First-principles data

formula, symmetry, case, method, remark, result
TaN, P-6m2, "interstitial C, another low site, C takes a site of N and pushes that atom out, C next to 1 N, host N displaced off the lattice sites, 0.61 Å from the nearest ideal N site", r2SCAN, -, "C vibrational energy ħω (lowest of three modes, frozen host lattice) 52 meV; C LVM energy (middle of 3 modes, fixed host) 87 meV; ħω_max of the three C modes (fixed host) 152 meV"
platinum, Fm-3m, "C_i diffusion, rate-limiting transition state for 3D diffusion, C adjacent to 4 Pt", r2SCAN, "run without spin, though r2SCAN would give the crystal moments", "energy ħω of the lower of the two C modes transverse to the diffusion path (frozen lattice) 89 meV; ħω of C (stiffer of two modes perpendicular to the path, fixed host) 99 meV"
trinickel silicide, Pm-3m, "carbon interstitial, energetically preferred site, C with 6 neighboring Ni", r2SCAN, -, "C vibrational energy ħω (lowest of three modes, frozen host lattice) 95 meV; C LVM energy (middle of 3 modes, fixed host) 95 meV; ħω_max of the three C modes (fixed host) 95 meV"
titanium monosilicide, Pnma, "C_i diffusion, highest-lying saddle-point configuration for carbon migration in the [010] direction, with 2 Ti and 2 Si beside the migrating atom", r2SCAN, -, "energy ħω of the lower of the two C modes transverse to the diffusion path (frozen lattice) 65 meV; ħω of C (stiffer of two modes perpendicular to the path, fixed host) 112 meV"